| compound | space group | system | functional | remark | result |
|---|---|---|---|---|---|
| monoclinic ZrO2 | - | Si atom occupying a Zr lattice site complexed with a H interstitial defect, charge 0, spin 1/2, about C1 symmetry, nucleus: O with 1 Si at 1.64 Å and 2 Zr at 2.16 to 2.17 Å, 1.64 Å from the atom with the most spin | PBEsol on HSE06 geometries | this charge is never the stable one | ¹⁷O Fermi contact term -12.1 MHz; ¹⁷O anisotropic HFCC A_aniso (A∥ = A_iso + 2A_aniso) -6.05 MHz; oxygen-17 quadrupole coupling constant (QCC) 2.16 MHz; net unpaired spin inside the atomic Voronoi polyhedron 0.034 electrons |
| monoclinic HfO2 | P2_1/c, monoclinic | Ba atom occupying a Hf lattice site complexed with an O vacancy defect, charge -3, spin 1/2, on the O site with 3 Hf at a mean 2.08 Å, about C1 symmetry, nucleus: O with 4 Hf at 2.11 to 2.41 Å, 2.41 Å from the atom with the most spin | PBEsol on HSE06 geometries | - | ¹⁷O Fermi contact term -8.52 MHz; ¹⁷O anisotropic HFCC A_aniso (A∥ = A_iso + 2A_aniso) -1.31 MHz; oxygen-17 quadrupole coupling constant (QCC) -0.89 MHz; net unpaired spin inside the atomic Voronoi polyhedron 0.012 electrons |
| alpha-Al2O3 | - | C atom occupying an Al lattice site complexed with a Mg atom occupying an Al lattice site, charge +2, spin 1, about C1 symmetry, nucleus: O with 4 Al at 1.86 to 2.03 Å, 2.5 Å from the atom with the most spin | DD-PBE0 on HSE06 geometries | - | ¹⁷O Fermi contact term -8.71 MHz; ¹⁷O anisotropic HFCC A_aniso (A∥ = A_iso + 2A_aniso) -7.94 MHz; net unpaired spin inside the atomic Voronoi polyhedron 0.086 electrons |
| Hf1 O4 Zr1 | Pc, monoclinic | Mn atom occupying a Hf lattice site, polar orthorhombic phase, Hf and Zr in alternate (001) planes, charge -1, spin 2, about C1 symmetry, nucleus: O with 2 Zr at 2.07 to 2.17 Å, 1 Hf at 2.15 Å and 1 Mn at 2.44 Å, 2.44 Å from the atom with the most spin | HSE06 | - | ¹⁷O Fermi contact term -6.50 MHz; ¹⁷O anisotropic HFCC A_aniso (A∥ = A_iso + 2A_aniso) -1.71 MHz; oxygen-17 quadrupole coupling constant (QCC) -1.63 MHz; electric field gradient asymmetry parameter 0.77; net unpaired spin inside the atomic Voronoi polyhedron 0.036 electrons; Ns↑ − Ns↓ in the atom's PAW sphere 0.003 electrons |
| cubic Y2O3 | Ia-3 | Zr on Y's site next to interstitial H, charge -1, spin 1/2, on the Y site with 6 O at a mean 2.28 Å, about C1 symmetry, nucleus: O with 1 Zr at 2.18 Å and 3 Y at 2.25 to 2.30 Å, 2.18 Å from the atom with the most spin | r²SCAN on HSE06 geometries | in a test radical the isotropic part was over 25% off the all-electron value | ¹⁷O Fermi contact term -11.8 MHz; ¹⁷O anisotropic HFCC A_aniso (A∥ = A_iso + 2A_aniso) -4.09 MHz |
| β-Ga2O3 | C2/m, monoclinic | oxygen divacancy, charge +1, spin 1/2, on the O site with 3 Ga at a mean 1.91 Å and the O site with 3 Ga at a mean 1.87 Å, about C1 symmetry, nucleus: O with 4 Ga at 1.91 to 2.08 Å, 4.23 Å from the atom with the most spin | PBEsol on HSE06 geometries | this charge is never the stable one | ¹⁷O Fermi contact term -44.2 MHz; ¹⁷O anisotropic HFCC A_aniso (A∥ = A_iso + 2A_aniso) -3.49 MHz; oxygen-17 quadrupole coupling constant (QCC) -2.54 MHz; net unpaired spin inside the atomic Voronoi polyhedron 0.030 electrons |
| alpha-quartz SiO2 | - | Sn atom occupying a Si lattice site complexed with a Cu interstitial defect, charge +2, spin 1/2, about C1 symmetry, nucleus: O with 2 Si at 1.65 to 1.67 Å and 1 Cu at 2.22 Å, 2.22 Å from the atom with the most spin | HSE06 | - | ¹⁷O Fermi contact term -20.9 MHz; ¹⁷O anisotropic HFCC A_aniso (A∥ = A_iso + 2A_aniso) -6.59 MHz; net unpaired spin inside the atomic Voronoi polyhedron 0.032 electrons; Ns↑ − Ns↓ in the atom's PAW sphere 0.003 electrons; Np↑ − Np↓ in the atom's PAW sphere 0.029 electrons |
| rocksalt MgO | - | Ga atom occupying a Mg lattice site complexed with a Ga atom occupying a Mg lattice site, charge +1, spin 1/2, about C2v symmetry, nucleus: O with 2 Ga at 2.03 to 2.27 Å and 4 Mg at 2.05 to 2.21 Å, 2.27 Å from the atom with the most spin, mean of 2 alike | HSE06 | this charge is never the stable one | ¹⁷O Fermi contact term -143 MHz; ¹⁷O anisotropic HFCC A_aniso (A∥ = A_iso + 2A_aniso) -10.5 MHz; oxygen-17 quadrupole coupling constant (QCC) -2.36 MHz; electric field gradient asymmetry parameter 0.34; net unpaired spin inside the atomic Voronoi polyhedron 0.079 electrons; Ns↑ − Ns↓ in the atom's PAW sphere 0.015 electrons |